First-principles data

According to HSE06, substitutional N at the O site in a-InGaZnO with In:Ga:Zn = 1:1:2 (original local environment of the O site: 2 Zn at 1.98 and 2.13 Å, 2 In at 2.11 and 2.21 Å) (remark: a learned potential made the glass; not checked against measurements, and a related check on crystals missed; one site in one model) has a transition level ε(+1/-1) measured from the VBM of 1.53 eV.
At the r2SCAN level, V$_{\mathrm{O}}$ in monoclinic O$_{2}$Zr in P2$_{1}$/c (O site, CN = 4 (Zr), d$_{avg}$ = 2.21 Å, M = 0 μB (q = 0), 1 μB (q = -1)) (remark: this method missed its lab check) shows a transition level ε(0/-1) measured from the VBM of 4.14 eV and a transition level ε(0/-1) measured down from the CBM of 0.01 eV.
According to r2SCAN+rVV10 with HSE06 band edges + a hydrogenic model with r2SCAN's band mass, interstitial Ta in zinc-blende InAs in F-43m (remark: a lower state may be missing; spin-orbit coupling matters here, and is left out; less sure for a partly filled d or f shell; this method missed its lab check) has a transition level ε(+3/+2) measured from the VBM of 0.40 eV, a transition level ε(+3/+2) measured down from the CBM of 0.03 eV, a transition level ε(+2/+1) measured from the VBM of 0.41 eV, a transition level ε(+2/+1) measured down from the CBM of 0.01 eV, a transition level ε(+1/0) measured from the VBM of 0.42 eV and a transition level ε(+1/0) measured down from the CBM of 0.00 eV.
At the DD-RSH-CAM level, Be on Si's site in α-Si3N4 in P31c (on the 6c site with 4 N neighbours at a mean 1.73 Å) shows a transition level ε(0/-1) measured from the VBM of 1.52 eV, a transition level ε(0/-1) measured down from the CBM of 5.73 eV, a transition level ε(-1/-2) measured from the VBM of 2.37 eV and a transition level ε(-1/-2) measured down from the CBM of 4.88 eV.
At the HSE06 level, Cd on Si's site in zinc-blende GeSi in F-43m (remark: may be too deep; a charge may not be stable; a less sure level) shows a transition level ε(+1/0) measured from the VBM of 0.08 eV and a transition level ε(+1/0) measured down from the CBM of 1.01 eV.
According to r2SCAN, Nb on Hf's site next to a vacancy of O in monoclinic HfO2 in P21/c (on the O site with 4 Hf neighbours at a mean 2.20 Å, net spin 0 μB at charge +1 and 1 μB at charge 0) (remark: this method missed its lab check) has a transition level ε(+1/0) measured from the VBM of 3.19 eV and a transition level ε(+1/0) measured down from the CBM of 1.40 eV.
At the HSE06 level, Sb_ad on free-standing ML InSe (remark: such values missed their lab check) shows a transition level ε(+1/0) measured from the VBM of 1.26 eV, a transition level ε(+1/0) measured down from the CBM of 1.01 eV and a position of the +1/0 defect transition level relative to E$_{vac}$ of -5.17 eV.
At the G₀W₀@r2SCAN + r2SCAN relaxation energies level, As$_{\mathrm{Mg}}$ in B1 MgO (remark: a charge may not be stable; the host's gap may be too narrow; not converged with the cell's size; not checked against measurements) shows a transition level ε(0/-1) measured from the VBM of 6.45 eV and a transition level ε(-1/-2) measured from the VBM of 6.74 eV.
At the HSE06 level, an adatom of Cl on free-standing monolayer 1T-HfS2 (remark: such values missed their lab check) shows a transition level ε(+1/-1) measured from the VBM of 0.96 eV, a transition level ε(+1/-1) measured down from the CBM of 1.23 eV and a position of the +1/-1 defect transition level relative to E$_{vac}$ of -6.10 eV.
According to rev-vdW-DF2, Y adatom on a freestanding 2H-MoSe$_{2}$ monolayer (remark: such values missed their lab check) has a transition level ε(+2/+1) measured from the VBM of -0.11 eV, a transition level ε(+2/+1) measured down from the CBM of 1.61 eV and a position of the +2/+1 defect transition level relative to E$_{vac}$ of -5.65 eV.
At the dielectric-dependent range-separated hybrid r2SCAN level, C on Te's site in free-standing monolayer GaTe (remark: the defect holds the carrier little better than the perfect sheet does; a charge is only barely stable; such values missed their lab check) shows a transition level ε(+1/0) measured from the VBM of 0.20 eV, a transition level ε(+1/0) measured down from the CBM of 2.63 eV and a position of the +1/0 defect transition level relative to E$_{vac}$ of -5.89 eV.
At the r2SCAN with HSE06 band edges + a hydrogenic model with r2SCAN's band mass level, Ta$_{\mathrm{Ga}}$ in GaInO$_{4}$Zn in R3m (remark: spin-orbit coupling matters here, and is left out; less sure for a partly filled d or f shell; the host's gap may be too narrow) shows a transition level ε(+2/+1) measured from the VBM of 2.92 eV, a transition level ε(+2/+1) measured down from the CBM of 0.11 eV, a transition level ε(+1/0) measured from the VBM of 3.00 eV and a transition level ε(+1/0) measured down from the CBM of 0.03 eV.
At the HSE06 level, Ir on Sn's site in rutile SnO2 in P42/mnm (remark: spin-orbit coupling matters here, and is left out; less sure for a partly filled d or f shell; the host's gap may be too narrow) shows a transition level ε(+2/+1) measured from the VBM of 0.30 eV, a transition level ε(+2/+1) measured down from the CBM of 2.56 eV, a transition level ε(+1/0) measured from the VBM of 1.76 eV and a transition level ε(+1/0) measured down from the CBM of 1.10 eV.
According to HSE06, Co$_{\mathrm{Y}}$ in Al$_{3}$N$_{4}$Y in Cm (alloy with an ordered atomic arrangement) (remark: less sure for a partly filled d or f shell; a charge may not be stable; the carriers may be the host's own; the host's gap may be too narrow; this method missed its lab check) has a transition level ε(+3/+1) measured from the VBM of 0.28 eV and a transition level ε(+3/+1) measured down from the CBM of 3.46 eV.
According to r2SCAN, the Sb$_{\mathrm{Si}}$-H$_{\mathrm{i}}$ complex in diamond cubic Si (total spin moment of 0 μB in the +2 charge state and 1 μB in the +1 charge state) (remark: one charge is never the lowest (negative U); the pair isn't bound at some charges; this method missed its lab check) has a transition level ε(+2/+1) measured from the VBM of 0.34 eV and a transition level ε(+2/+1) measured down from the CBM of 0.43 eV.
At the r2SCAN with HSE06 band edges level, As$_{\mathrm{O}}$ in rhombohedral BaO$_{3}$Ti (remark: an unsure finite-size correction; the host's gap is unsure; this method missed its lab check) shows a transition level ε(+5/+3) measured from the VBM of 1.59 eV and a transition level ε(+5/+3) measured down from the CBM of 2.36 eV.
At the r2SCAN with HSE06 band edges + a polaron self-interaction correction level, Ta$_{\mathrm{Pb}}$ in tetragonal perovskite O$_{3}$PbTi (remark: spin-orbit coupling matters here, and is left out; less sure for a partly filled d or f shell; the host's gap is unsure) shows a transition level ε(+3/+2) measured from the VBM of 2.58 eV and a transition level ε(+3/+2) measured down from the CBM of 0.48 eV.
At the r2SCAN with HSE06 band edges level, Ni on C's site in C in Fd-3m (remark: less sure for a partly filled d or f shell; an unsure finite-size correction; the host's gap may be too narrow; this method missed its lab check) shows a transition level ε(+2/+1) measured from the VBM of 0.59 eV and a transition level ε(+2/+1) measured down from the CBM of 4.71 eV.
According to r2SCAN with HSE06 band edges, C$_{\mathrm{i}}$ in YAG (Al$_{5}$O$_{12}$Y$_{3}$) (remark: a lower state may be missing; the host's gap may be too narrow) has a transition level ε(+2/+1) measured from the VBM of 3.39 eV, a transition level ε(+2/+1) measured down from the CBM of 2.87 eV, a transition level ε(-1/-2) measured from the VBM of 4.84 eV and a transition level ε(-1/-2) measured down from the CBM of 1.41 eV.
At the r2SCAN level, Rh on Al's site in alpha-Al2O3 in R-3c (net spin 2 μB at charge +2 and 1 μB at charge +1) (remark: this method missed its lab check) shows a transition level ε(+2/+1) measured from the VBM of 0.01 eV and a transition level ε(+2/+1) measured down from the CBM of 7.14 eV.
According to HSE06, Pd$_{\mathrm{Al}}$ in cubic AlAs (remark: less sure for a partly filled d or f shell) has a transition level ε(+1/0) measured from the VBM of 0.50 eV, a transition level ε(+1/0) measured down from the CBM of 1.59 eV, a transition level ε(0/-1) measured from the VBM of 0.81 eV, a transition level ε(0/-1) measured down from the CBM of 1.28 eV, a transition level ε(-1/-2) measured from the VBM of 1.71 eV and a transition level ε(-1/-2) measured down from the CBM of 0.38 eV.
According to HSE06, substitutional N on the O site in amorphous In-Ga-O (In:Ga = 1:1) (O site originally coordinated by Ga (2.02 Å) and three In (2.09, 2.17 and 2.33 Å)) (remark: a learned potential made the glass; not checked against measurements, and a related check on crystals missed; one site in one model) has a transition level ε(+1/-1) measured from the VBM of 1.37 eV.
At the DD-RSH-CAM level, Ta$_{\mathrm{i}}$ in rhombohedral FOY (remark: a lower state may be missing; spin-orbit coupling matters here, and is left out; less sure for a partly filled d or f shell; the host's gap may be too wide; this method missed its lab check) shows a transition level ε(+3/+2) measured from the VBM of 5.04 eV, a transition level ε(+3/+2) measured down from the CBM of 3.48 eV, a transition level ε(+2/+1) measured from the VBM of 5.39 eV and a transition level ε(+2/+1) measured down from the CBM of 3.13 eV.
At the HISS level, H$_{\mathrm{i}}$ in 4H-CSi (total spin moment of 0 μB in the +1 charge state and 1 μB in the 0 charge state) (remark: one charge is never the lowest (negative U); this method missed its lab check) shows a transition level ε(+1/0) measured from the VBM of 2.73 eV and a transition level ε(+1/0) measured down from the CBM of 0.95 eV.
At the HSE06 level, interstitial Ti in WO3 in P21/c (remark: a lower state may be missing; a less sure level; less sure for a partly filled d or f shell; the host's gap is unsure; this method missed its lab check) shows a transition level ε(+4/+3) measured from the VBM of 2.93 eV and a transition level ε(+4/+3) measured down from the CBM of 0.18 eV.
In experiments on GaN (wurtzite, P63mc), the defect level above the valence band is 0.19 eV (for Si, deep acceptor, N site). At the G₀W₀@r2SCAN + r2SCAN relaxation energies level, Si$_{\mathrm{N}}$ in alpha-GaN (remark: the host's gap may be too narrow; not converged with the cell's size; not checked against measurements) shows a transition level ε(0/-1) measured from the VBM of 1.87 eV.
At the r2SCAN with HSE06 band edges level, N on F's site in rutile MgF2 in P42/mnm (remark: a charge may not be stable; the host's gap may be too narrow) shows a transition level ε(+2/+1) measured from the VBM of 2.12 eV and a transition level ε(+2/+1) measured down from the CBM of 7.35 eV.
According to HSE06, Sn on S's site in free-standing monolayer SnS (puckered) (remark: the same atoms are lower as another defect; an unsure charge correction; such values missed their lab check) has a transition level ε(+2/+1) measured from the VBM of 0.64 eV, a transition level ε(+2/+1) measured down from the CBM of 1.60 eV and a position of the +2/+1 defect transition level relative to E$_{vac}$ of -4.57 eV.
According to HSE06, O$_{\mathrm{i}}$ in Al$_{7}$BN$_{8}$ in Cm (alloy with an ordered atomic arrangement) (remark: a lower state may be missing; the host's gap may be too narrow; the guest may have taken a host atom's site; this method missed its lab check) has a transition level ε(+2/+1) measured from the VBM of 0.97 eV, a transition level ε(+2/+1) measured down from the CBM of 4.08 eV, a transition level ε(+1/0) measured from the VBM of 1.77 eV, a transition level ε(+1/0) measured down from the CBM of 3.28 eV, a transition level ε(0/-2) measured from the VBM of 3.01 eV and a transition level ε(0/-2) measured down from the CBM of 2.05 eV.
According to HSE06 on r2SCAN geometries, an extra Ru atom in amorphous ZrO2 (mean over cells' lowest sites) (remark: not checked against measurements; a learned potential made the glass) has a transition level ε(+4/+3) measured from the VBM of 1.88 eV, a transition level ε(+3/+2) measured from the VBM of 2.53 eV, a transition level ε(+2/+1) measured from the VBM of 3.45 eV, a transition level ε(+1/0) measured from the VBM of 3.71 eV and a transition level ε(0/-1) measured from the VBM of 4.45 eV.
At the G₀W₀@r2SCAN + r2SCAN relaxation energies level, Pb$_{\mathrm{Y}}$ in cubic O$_{3}$Y$_{2}$ in Ia$\bar{3}$ (8a site, CN = 6 (O), d$_{avg}$ = 2.28 Å) (remark: spin-orbit coupling matters here, and is left out; the host's gap may be too narrow; not converged with the cell's size; not checked against measurements) shows a transition level ε(+1/-1) measured from the VBM of 2.73 eV.
At the PBEsol on r2SCAN geometries level, Mo_i in amorphous SiO$_{2}$ (most stable site in each amorphous cell, cell-averaged) (remark: not checked against measurements; a learned potential made the glass) shows a transition level ε(+3/+2) measured from the VBM of 0.20 eV.